We ran hybrid DFT (HSE06) on NiCu₄ (I4/mmm) and found that its electronic density of states near the Fermi level (within about 0.2 eV) is 0.314 states/eV per atom.
When the (100) surface of AuAg4In (C2/m) (17.3 Å film) is calculated with r²SCAN-L, the electronic density of states near the Fermi level (within about 0.2 eV) is 0.292 states/eV per atom.
When the (10-10) surface of D019 Ti3In (P63/mmc) (10.1 Å film) is calculated with DFT (PBEsol), the electronic density of states near the Fermi level (within about 0.2 eV) is 1.452 states/eV per atom.
We ran PBEsol+D3(BJ) on InAu₂Sb(112̄0) (R3̄m) (10.4 Å film) (remark: doubtful: the cell's symmetry or starting geometry may have kept it from a lower structure) and found that its electronic density of states near the Fermi level (within about 0.2 eV) is 0.536 states/eV per atom.
When the (100) surface of TaW4Mo4 (I4/mmm) (4.7 Å film) is calculated with DFT (PBEsol), the electronic density of states near the Fermi level (within about 0.2 eV) is 1.861 states/eV per atom.
When HfZr₃Au₂(110) (P4mm) (6.9 Å film) is calculated with MGGAC, the electronic density of states near the Fermi level (within about 0.2 eV) is 1.389 states/eV per atom.
When Ti₃CrN₄ (R3̄m) is calculated with hybrid DFT (HSE06), the electronic density of states near the Fermi level (within about 0.2 eV) is 0.241 states/eV per atom, the DOS spin polarization near EF is -31.16 % and the largest local magnetic moment (spin contribution) is 2.406 μB.
When HfTa₂Mn₃(110) (P4/mmm) (4.3 Å film) is calculated with r²SCAN+rVV10, the electronic density of states near the Fermi level (within about 0.2 eV) is 0.847 states/eV per atom, the DOS spin polarization near EF is -18.37 % and the largest local magnetic moment (spin contribution) is 2.901 μB.